Simulation summary

AlMeCl2 adsorbed on Ru(0001), with a full layer of H in fcc hollows, non-dissociative adsorption, θ = 0.99 nm⁻² by r²SCAN+rVV10 -> deformation energy of the surface 0.08 eV, deformation energy of the adsorbate 0.38 eV, interaction energy of the deformed adsorbate and surface -1.08 eV, nonlocal dispersion term of the adsorption energy -0.45 eV
amorphous In-Ga-Zn-O (In:Ga:Zn = 10:1:1), O atom (bonded to 3 In; 2.74 Å from the defect) at an O vacancy holding one H (charge +1; as H on metal; the missing O was bonded to 3 In; nearest metals In at 2.0 Å, In at 2.3 Å, In at 2.4 Å, In at 3.1 Å and In at 3.6 Å) by r²SCAN (remark: not checked against measurements; a learned potential made the glass; without the cell's charged background, about 0.2 eV higher per unit of positive charge; with the core hole its sign may differ) -> initial-state O 1s binding-energy shift (relative to its element's mean in the defect-free film) 0.66 eV, initial-state O 1s binding-energy shift (relative to the same atom without the defect) 0.14 eV
HCOOH/(2×1)-O/W(110) with half a monolayer of threefold-site O, non-dissociative adsorption, θ = 0.88 nm⁻² by r²SCAN+rVV10 (remark: at best metastable, as a reacted form is lower in r2SCAN+rVV10) -> deformation energy of the surface 0.44 eV, deformation energy of the adsorbate 3.22 eV, interaction energy of the deformed adsorbate and surface -4.97 eV, nonlocal dispersion term of the adsorption energy -0.38 eV, zero-point energy change on adsorption 0.04 eV, highest harmonic wavenumber of the adsorbate 3563 cm-1
anatase (TiO₂), Re-on-Ti substitution (Re_Ti) by DD-RSH-CAM -> emission width at 300 K (hole capture at charge +2) 0.77 eV
amorphous In-Ga-Zn-O (In:Ga:Zn = 3:1:2), O atom (bonded to 3 Ga; 2.70 Å from the defect) at an O vacancy holding one H (charge -1; as H on metal; the missing O was bonded to 2 In and 1 Ga; nearest metals Ga at 1.8 Å, In at 2.2 Å, In at 2.4 Å, Ga at 3.4 Å and Zn at 3.5 Å) by r²SCAN (remark: not checked against measurements; a learned potential made the glass; it may ionize in a larger cell; metals trap two of the electrons, and in HSE06 such forms are almost never as stable as charge +1; without the cell's charged background, about 0.2 eV higher per unit of positive charge; with the core hole its sign may differ) -> initial-state O 1s binding-energy shift (relative to its element's mean in the defect-free film) 0.58 eV, initial-state O 1s binding-energy shift (relative to the same atom without the defect) -0.23 eV
rutile GeO2 in P42/mnm, Al on Ge's site next to a vacancy of O, charge +1, atom: O with 2 Ge at 1.80 to 2.04 Å and 1 Al at 1.83 Å, 1.8 Å from the defect by r²SCAN -> Bader charge of O (ground state) -1.38 e, change in the Bader charge of O (from the perfect crystal) -0.09 e
[TiOCl₂(OH)₂]²⁻ + H⁺ + Cl⁻ ⇌ [TiOCl₃(OH)]²⁻ + H₂O in water by ωB97M-V/SMD//B3LYP-D4 with no outer waters and a literature proton hydration energy (remark: not checked against measurements, and ωB97M-V/SMD's mean absolute error on binding constants is 8.1 log units) -> log10 of the equilibrium constant at 25 °C 8.6, standard Gibbs energy of reaction at 25 °C -49.1 kJ/mol
180° DW on (100) in o-ZrO₂ (Pca21), tetragonal pattern retained, polar layers in registry, -3% biaxial strain perpendicular to the polar axis by HSE06 on r²SCAN+rVV10 geometries (remark: not checked against measurements) -> wall energy 228.6 mJ/m², barrier for the whole wall to move one step (with oxygen staying in its cation tetrahedron) 43.9 mJ/m²
amorphous In-Ga-Zn-O (In:Ga:Zn = 5:1:3), no defects introduced by r²SCAN (remark: such values missed their lab check; a learned potential made the glass) -> mean size of the quadrupole coupling C_Q of ⁶⁷Zn (highest of 4 quenched samples) 21.9 MHz, scatter (1σ) of the mean size of the quadrupole coupling C_Q of ⁶⁷Zn (over 4 quenched samples) 1.0 MHz, mean size of the quadrupole coupling C_Q of ⁷¹Ga (mean over 4 quenched samples) 15.1 MHz, mean size of the quadrupole coupling C_Q of ⁷¹Ga (lowest of 4 quenched samples) 14.3 MHz, mean size of the quadrupole coupling C_Q of ⁷¹Ga (highest of 4 quenched samples) 16.7 MHz, scatter (1σ) of the mean size of the quadrupole coupling C_Q of ⁷¹Ga (over 4 quenched samples) 1.1 MHz
atomic Cl adsorbed on α-cristobalite SiO2(101) with 4.9 Si-H per nm², coverage 0.61 per nm², reacted: on 1 Si, H came loose from the slab, and in the surface 1 Si-H bond opened by RPBE-D3//r²SCAN+rVV10 (remark: not checked against measurements; other products may be lower) -> reactive adsorption energy from the gas (negative if exothermic) -0.81 eV
Pca2₁ HfO₂ with In on 3.12% and Nb on 3.12% of the cation sites, zero external stress, single Hf₃₀InNbO₆₄ SQS cell, concerted ferroelectric switching by O migration across the cation layers via Pbcm by r²SCAN (remark: the same calculation in r2SCAN+rVV10 missed its lab check; real films switch at far lower fields) -> intrinsic coercive field from the path's steepest slope (forward) 18.5 MV/cm, intrinsic coercive field from the path's steepest slope (backward) 18.8 MV/cm
Ir in Fm-3m, free-standing 0.96 nm thick (100) film, 5 atomic layers by r²SCAN (remark: this method missed its lab check on elements' work functions) -> work function 5.65 eV